crystal  case  functional  remark  segregation energy from a substitutional site in bulk WSi2 (negative if bound) [eV]
substitutional Cu on W sites at the (103)[010] symmetric tilt grain boundary of C11b-WSi$_2$  on an W site in the boundary plane, one solute per 1.00 nm²  DFT (r2SCAN)  not checked against measurements  0.18